Calculated properties

When the Ga0.3125Al0.6875N/AlN heterojunction, pseudomorphic on Al0.5Ga0.5N(0001) is calculated with HSE06 with spin–orbit coupling (remark: this method failed a lab check: barrier for holes), the band offset VBM(Al0.6875Ga0.3125N) − VBM(AlN) is 0.116 eV.

We ran r²SCAN with hybrid band edges on the a-Ti0.8Hf0.2O2/GaN interface (remark: a learned potential made the glass) and found that its band offset VBM(GaN) − VBM(Ti0.8Hf0.2O2) is 0.816 eV.

When Gd2O3(110) grown on K3AuO(110) is calculated with r²SCAN+rVV10, the work of separation is 1.11 J/m^2, the shortest nearest-neighbour distance across the interface is 2.22 angstrom and the interfacial dipole shift is 2.37 eV.

When Fddd SrN6(011) on Pnma LaLuO3(001) is calculated with r²SCAN+rVV10 with HSE06 band edges, the band offset VBM(SrN6) − VBM(LaLuO3) is -0.12 eV and the band offset CBM(SrN6) − CBM(LaLuO3) is -1.77 eV.

When largely disordered Zr3Ir on amorphous ZrO2 with 4.5 O/nm² between them is calculated with r²SCAN (remark: a learned potential made the glass; this method failed its lab check), the effective work function is 3.581 eV.

When a CrB/Si(111) Schottky contact is calculated with r²SCAN, the interface energy is 2.04 J/m^2.

When BaF2(110) with a LiH(100) overlayer is calculated with r²SCAN+rVV10 with HSE06 band edges, the band offset VBM(LiH) − VBM(BaF2) is 4.21 eV and the band offset CBM(LiH) − CBM(BaF2) is -0.67 eV.

We ran r²SCAN+rVV10 with dielectric-dependent hybrid r²SCAN band edges on cubic ZnS(110) with an AlP(110) overlayer and found that its band offset VBM(AlP) − VBM(ZnS) is 0.91 eV.